Simulation summary

DFT (r2SCAN) gives a (110)-oriented surface of Ag2HgGeTeSe3 (Cm, #8) a surface energy of 0.2 J/m2.

r2SCAN+rVV10 gives a (001)-oriented surface of chalcopyrite BeSnP2 a surface energy of 1.2 J/m2.

DFT (r2SCAN) predicts that a (11-20)-oriented surface of Hf6NiSn2 (P-62m, #189) (ISPIN = 1) has a surface energy of 1.8 J/m2.

r2SCAN+rVV10 predicts that a (211)-oriented surface of ordered Cd0.25Zn0.75O (P-43m, #215) has a surface energy of 1.4 J/m2.

r2SCAN+rVV10 predicts that the (100) surface of Bi2Te3 (Pnma) has a surface energy of 0.2 J/m2.

DFT (r2SCAN) gives a (121)-oriented surface of YRh3Si2 (Imma, #74) a surface energy of 2.0 J/m2.

DFT (r2SCAN) predicts that a (10-1)-oriented surface of Sc5SbSe5 (Cm, #8) has a surface energy of 0.5 J/m2.

DFT (r2SCAN) gives a (110)-oriented surface of Ag2GeS3 (Cc, #9) (remark: may be polar) a surface energy of 0.4 J/m2.

DFT (r2SCAN) predicts that a (001)-oriented surface of Ba2GeP2 (P21/c, #14) has a surface energy of 0.5 J/m2.

DFT (r2SCAN) predicts that a (100)-oriented surface of GaPSe2S2 (C2, #5) has a surface energy of 0.3 J/m2.

DFT (r2SCAN) gives a (10-12)-oriented surface of Mn2Ge (P63/mmc, #194) a surface energy of 1.2 J/m2.

r2SCAN+U predicts that a (100)-oriented surface of MgNi2F6 (P42/mnm, #136) has a surface energy of 0.9 J/m2.

DFT (r2SCAN) gives a (100)-oriented surface of Ba4Ga2O7 (P21/c, #14) a surface energy of 0.6 J/m2.

DFT (r2SCAN) predicts that a (110)-oriented surface of ordered Sr0.75Ca0.25O (Pm-3m, #221) has a surface energy of 0.9 J/m2.

DFT (r2SCAN) gives a (11-1)-oriented surface of InGaTe3 (Cc, #9) (remark: perhaps lowered by a distortion) a surface energy of 0.4 J/m2.

r2SCAN+rVV10 gives a (001)-oriented surface of AgIn2SbTe2 (I-4m2, #119) (remark: may be polar) a surface energy of 0.8 J/m2.